Simulation summary

Compound & Space group & System & Functional & Remark & Result \\
\hline
orthorhombic Ga3P2Sb & Imm2 & - & MACE-MPA-0 (machine-learned potential) & - & GH 37.59 GPa; Hill Young's modulus EH 95.17 GPa; Poisson's ratio (Hill) 0.266; Vickers hardness predicted by an empirical model 5.676 GPa; polycrystalline longitudinal elastic wave velocity vl 5.044 km s⁻¹; S-wave velocity of the polycrystalline material 2.849 km s⁻¹ \\
BiSbTe3 & - & two-dimensional (2D) nanosheet, -1.5% biaxial strain in its plane & PBE+D3 & - & electron effective mass m* 0.10 m0 \\
trigonal KTlCl2 & P-3m1 & - & PET-MAD-S 1.6 (machine-learned potential) & - & GH 9.69 GPa; Hill Young's modulus EH 24.93 GPa; elastic constant C11 28.26 GPa; elastic constant C12 13.38 GPa; elastic constant C13 14.14 GPa; elastic constant C33 36.41 GPa \\
monoclinic As2Sb2SeTe5 & Pm & -0.5% biaxial strain in the (001) plane & DFT (PBEsol) & doubtful: the k-points may have missed a band edge, or a crossing of bands & calculated minimum direct band gap 0.290 eV \\
Tl2As2TiS6 & P-3 & - & DFT (PBE) & - & formation enthalpy -0.54 eV per atom \\
monoclinic Sc2YN3 & C2/m & - & revPBE & doubtful: it includes the strain energy of another functional's geometry & formation enthalpy -1.65 eV per atom \\
tetragonal Cd6S3Se2Te & P4/mmm & at 4 GPa & PBE+D3(BJ) & doubtful & DOS near EF (about ±0.4 eV) 0.143 states/eV per atom \\
orthorhombic InCuO & Cmme & at 6 GPa & DFT (r2SCAN) & doubtful & DOS near EF (about ±0.2 eV) 0.141 states/eV per atom \\